DFT results

## Co(CH3NC(CH3)NCH2)(Me-amd) adsorbed on Co/Si-terminated CoSi2(110), Me-amd: N,N'-dimethylacetamidinate
rev-vdW-DF2 results
shortest interfacial Co–Si bond, adsorbate Co to surface Si: 2.35 Å
shortest Co(adsorbate)–Co(surface) bond length: 2.58 Å
shortest interfacial C–Si bond, adsorbate C to surface Si: 1.95 Å
shortest interfacial N–Si bond, adsorbate N to surface Si: 1.89 Å
shortest interfacial N–Co bond, adsorbate N to surface Co: 2.00 Å
longest Co-N bond length in the adsorbate: 2.04 Å